formula & space group & case & method & remark & result \\
\hline
0.25 ML O(fcc)/Ir(111)-(2×2) & - & C atom (in C7H9Ru; bonded to 3 H and C) of the adsorbed product of the step Ru(EtCp)2 → Ru(EtCp)* + EtCp*, coverage 0.98 per nm² & r2SCAN on r2SCAN+rVV10 geometries & the product may have lower forms & ground-state QTAIM charge of C 0.00 e; Bader charge of C with the core hole (hole charge included) -1.12 e; extra electrons in the adsorbate's Bader volumes with the core hole relative to the ground state (overestimate of charge transfer) 0.61 \\
α-cristobalite SiO2(101) with 4.9 single silanols per nm² & - & C atom (in C6H17N3Zr; bonded to 2 H, N and Zr) of the adsorbed product of the step O-Zr(NMe2)3* + O → O-Zr(NMe2)2(NMeCH2)* + OH (earlier: Zr(NMe2)4 binds at O-H and loses NMe2 as HNMe2), coverage 0.61 per nm² & r2SCAN on r2SCAN+rVV10 geometries & the product may have lower forms; less sure, as electrons probably drifted into a level that the hole pulls down & Bader charge of C with the core hole (hole charge included) -0.77 e; C local magnetic moment (spin part, with core hole) 0.13 μ_B; extra electrons in the adsorbate's Bader volumes with the core hole relative to the ground state (overestimate of charge transfer) 0.11 \\
pristine (001) facet of C54-type TiSi2 & - & C atom (bonded to 3 H and C; 2.7 Å above the adsorbate-free surface's top heavy atom) of intact adsorbed W(NtBu)2(NMe2)2, coverage 0.64 per nm² & r2SCAN on r2SCAN+rVV10 geometries & the thin slab distorts; the surface is metastable, as it has a lower form; partly dissociated, with a bond stretched by over 18%; a bond of the surface opens & ground-state QTAIM charge of C -0.06 e; Bader charge of C with the core hole (hole charge included) -1.11 e; extra electrons in the adsorbate's Bader volumes with the core hole relative to the ground state (overestimate of charge transfer) 0.53 \\
hydroxylated α-Al2O3(0001), with 15.3 bridging OH per nm² & - & C atom (bonded to 3 H and C; one of 6 alike) of intact adsorbed In(acac)3, coverage 0.73 per nm² & r2SCAN on r2SCAN+rVV10 geometries & - & ground-state QTAIM charge of C -0.01 e; Bader charge of C with the core hole (hole charge included) -1.12 e; extra electrons in the adsorbate's Bader volumes with the core hole relative to the ground state (overestimate of charge transfer) 0.08; full span of initial-state C 1s XPS shifts within the set of like atoms (highest − lowest) 0.28 eV \\
bare Co(0001) & - & C atom (bonded to 3 H and C) of intact adsorbed butanal, coverage 1.19 per nm² & r2SCAN on r2SCAN+rVV10 geometries & - & ground-state QTAIM charge of C 0.00 e \\
added carbon atom in amorphous Ru37Ta37N26 & - & in one cell, at the highest saddle of the easiest endless path, with nearby atoms Ru 1.86, Ru 1.87, Ta 2.10, Ru 2.18 Å away & DFT-r2SCAN & a learned potential made the glass & Bader effective charge of C -0.97 e; approximate partial molar volume of carbon (per atom) 9.7 Å³; largest shift in a host atom's position (one ruthenium atom) 0.46 angstrom \\
bare GaN (10-10) substrate & - & C atom (bonded to H and 2 C; one of 4 alike) of intact adsorbed MgCp2, coverage 1.01 per nm² & r2SCAN on r2SCAN+rVV10 geometries & partly dissociated, with a bond stretched by over 18% & ground-state QTAIM charge of C -0.19 e; Bader charge of C with the core hole (hole charge included) -1.26 e; extra electrons in the adsorbate's Bader volumes with the core hole relative to the ground state (overestimate of charge transfer) 0.25; full span of initial-state C 1s XPS shifts within the set of like atoms (highest − lowest) 0.33 eV \\
4H-SiC & - & nearest-neighbor B_Si–Al_Si pair, 4H polytype, charge 0, on the Si site with 4 C at 1.88 to 1.89 Å and the Si site with 4 C at 1.89 to 1.90 Å & DFT-r2SCAN & - & QTAIM charge of a single C atom 3.3 Å away from the defect centre -2.77 e; average net Bader charge of 2 silicon atoms at a distance of 3.9 Å from the defect centre 2.70 e; QTAIM charge of a single Si atom 4.4 Å away from the defect centre 2.73 e; average net Bader charge of 2 carbon atoms at a distance of 4.5 Å from the defect centre -2.66 e \\
bare W(110) slab & - & C atom (bonded to H and 2 C, and to W of the surface; C-C 1.48 to 1.49 Å, C-surface W 2.22 Å) of intact adsorbed Mo(C6H6)2, coverage 0.88 per nm² & r2SCAN on r2SCAN+rVV10 geometries & partly dissociated, with a bond stretched by over 18% & ground-state QTAIM charge of C -0.21 e; Bader charge of C with the core hole (hole charge included) -1.17 e; extra electrons in the adsorbate's Bader volumes with the core hole relative to the ground state (overestimate of charge transfer) 0.89 \\
bare TiN (100) substrate & - & C atom (bonded to H, 2 C and Hf; one of 10 alike) of intact adsorbed HfCp2Cl2, coverage 0.86 per nm² & r2SCAN on r2SCAN+rVV10 geometries & the hole is probably overscreened in this small cell; a charge-transfer final state, so the main line may lie higher & Bader charge of C with the core hole (hole charge included) -1.30 e; extra electrons in the adsorbate's Bader volumes with the core hole relative to the ground state (overestimate of charge transfer) 1.00 \\
bare (010)-oriented β-Ga2O3 surface & - & C atom (bonded to O and 2 C, and to O of the surface) of intact adsorbed acetylacetone (enol), coverage 0.73 per nm² & r2SCAN on r2SCAN+rVV10 geometries & the surface is metastable, as it has a lower form; at best metastable, as a reacted form is lower; a bond of the surface opens & ground-state QTAIM charge of C 1.12 e; Bader charge of C with the core hole (hole charge included) 0.00 e; extra electrons in the adsorbate's Bader volumes with the core hole relative to the ground state (overestimate of charge transfer) 0.67 \\
hydroxylated (0001) surface of wurtzite ZnO with 5.6 bridging OH groups per nm² & - & C atom (in C10H14InO4; bonded to O and 2 C; one of 4 alike) of the adsorbed product of the step O-H* + In(acac)3 → O-In(acac)2* + Hacac, coverage 0.92 per nm² & r2SCAN on r2SCAN+rVV10 geometries & the slab has an unscreened polarization field; the product may have lower forms & ground-state QTAIM charge of C 0.73 e; full span of initial-state C 1s XPS shifts within the set of like atoms (highest − lowest) 0.14 eV \\
bare Cu2O (111) substrate & - & C atom (in C3H9Si; bonded to 3 H and Si; one of 2 alike) of reacted SiMe3Cl (split into C3H9Si (on Cu and O) and Cl (on Cu)), coverage 0.81 per nm² & r2SCAN on r2SCAN+rVV10 geometries & another termination may be more stable; the surface is metastable, as it has a lower form; includes a rearrangement of the slab; other products may be lower & ground-state QTAIM charge of C -0.85 e; Bader charge of C with the core hole (hole charge included) -1.47 e; extra electrons in the adsorbate's Bader volumes with the core hole relative to the ground state (overestimate of charge transfer) 0.17; full span of initial-state C 1s XPS shifts within the set of like atoms (highest − lowest) 0.21 eV \\
bare MgO(100) & - & C atom (bonded to O and Mo, and to O of the surface) of intact adsorbed Mo(CO)6, coverage 0.71 per nm² & r2SCAN on r2SCAN+rVV10 geometries & a bond of the surface opens; less sure, as electrons probably drifted into a level that the hole pulls down & Bader charge of C with the core hole (hole charge included) 0.31 e; extra electrons in the adsorbate's Bader volumes with the core hole relative to the ground state (overestimate of charge transfer) 0.83 \\
added carbon atom in amorphous TaC & - & in one cell, at the most stable site, with nearby atoms Ta 2.12, Ta 2.16, Ta 2.27, Ta 2.29, Ta 2.34 Å away & DFT-r2SCAN & a learned potential made the glass & Bader effective charge of C -1.74 e; approximate partial molar volume of carbon (per atom) 2.0 Å³; largest shift in a host atom's position (one tantalum atom) 0.20 angstrom \\
hydroxylated hexagonal La2O3(0001) surface at a coverage of 10.0 OH nm⁻² & - & C atom (in C6H18N3Ta; bonded to 3 H and N; one of 6 alike) of the adsorbed product of the step O-H* + O-Ta(NMe2)4* → (O)2Ta(NMe2)3* + HNMe2 (earlier: Ta(NMe2)5 binds at O-H and loses NMe2 as HNMe2), coverage 0.83 per nm² & r2SCAN on r2SCAN+rVV10 geometries & one of several forms of this termination; the surface is metastable, as it has a lower form; the product may have lower forms; a little less sure, as it converged slowly & Bader charge of C with the core hole (hole charge included) -0.75 e; extra electrons in the adsorbate's Bader volumes with the core hole relative to the ground state (overestimate of charge transfer) 0.17 \\
clean anatase TiO2(101) surface & - & C atom (bonded to 3 H and Al; C-Al 1.95 Å) of intact adsorbed AlMe2Cl, coverage 0.86 per nm² & r2SCAN on r2SCAN+rVV10 geometries & - & ground-state QTAIM charge of C -0.70 e; Bader charge of C with the core hole (hole charge included) -1.34 e; extra electrons in the adsorbate's Bader volumes with the core hole relative to the ground state (overestimate of charge transfer) 0.12 \\
hydroxylated cubic bixbyite In2O3(111) (3.4 bridging OH/nm²) & - & C atom (in C12H33HfN4; bonded to 3 H and N; C-N 1.46 Å; one of 3 alike) of reacted Hf(NEtMe)4 (turned into C12H33HfN4 (with H from the slab, on O)), coverage 0.56 per nm² & r2SCAN on r2SCAN+rVV10 geometries & other products may be lower & ground-state QTAIM charge of C 0.30 e; Bader charge of C with the core hole (hole charge included) -0.78 e; extra electrons in the adsorbate's Bader volumes with the core hole relative to the ground state (overestimate of charge transfer) 0.13; full span of initial-state C 1s XPS shifts within the set of like atoms (highest − lowest) 0.10 eV \\
added carbon atom in amorphous WN & - & in one cell, at the most stable site, with nearby atoms W 2.01, W 2.01, W 2.22, W 2.22, W 2.31 Å away & DFT-r2SCAN & a most stable site has a host atom moved to another place, and a lower one may have been missed; a learned potential made the glass & Bader effective charge of C -1.43 e; approximate partial molar volume of carbon (per atom) 5.2 Å³; largest shift in a host atom's position (one nitrogen atom) 3.15 angstrom \\
bare Si(111), with adatoms and rest atoms (2×2) & - & C atom (bonded to 3 H and Si; C-Si 1.87 Å) of intact adsorbed SiMe3(NMe2), coverage 0.65 per nm² & r2SCAN on r2SCAN+rVV10 geometries & the real surface's full reconstruction is left out & ground-state QTAIM charge of C -0.73 e; Bader charge of C with the core hole (hole charge included) -1.40 e; extra electrons in the adsorbate's Bader volumes with the core hole relative to the ground state (overestimate of charge transfer) 0.14 \\
bare InP (110) substrate & - & C atom (bonded to 3 H and N; one of 2 alike) of intact adsorbed SiMe3(NMe2), coverage 0.68 per nm² & r2SCAN on r2SCAN+rVV10 geometries & - & ground-state QTAIM charge of C 0.33 e; Bader charge of C with the core hole (hole charge included) -0.81 e; extra electrons in the adsorbate's Bader volumes with the core hole relative to the ground state (overestimate of charge transfer) 0.16; full span of initial-state C 1s XPS shifts within the set of like atoms (highest − lowest) 0.11 eV \\
Ru(0001)-(1×1)-H with H in all fcc hollows & - & C atom (in a molecule with no bond to the surface; bonded to 2 H, N and C; one of 2 alike) of intact adsorbed trimethyl(pyrrolidino)silane, coverage 0.99 per nm² & r2SCAN on r2SCAN+rVV10 geometries & the hole is probably overscreened in this small cell & Bader charge of C with the core hole (hole charge included) -0.73 e; extra electrons in the adsorbate's Bader volumes with the core hole relative to the ground state (overestimate of charge transfer) 0.25 \\
bare Al(111) slab & - & C atom (bonded to 3 H and N; one of 6 alike) of intact adsorbed ZrCp(NMe2)3, coverage 0.91 per nm² & r2SCAN on r2SCAN+rVV10 geometries & partly dissociated, with a bond stretched by over 18%; the hole is probably overscreened in this small cell & Bader charge of C with the core hole (hole charge included) -0.80 e; extra electrons in the adsorbate's Bader volumes with the core hole relative to the ground state (overestimate of charge transfer) 0.65 \\
Rh & Fm-3m & (111) cleavage with C occupying interstitial sites on the fracture plane, 4.0 C per nm² or 1 per 4 primitive cells of the plane, neutral cell, cut between atomic planes 2.19 Å apart, with C on the relaxed surface after cleaving & DFT-r2SCAN & r2SCAN probably overstates the clean faces' magnetism & net Bader charge of carbon -0.37 e; closest C-Rh contact 1.884 angstrom; height of carbon relative to the outermost substrate atom 1.00 angstrom \\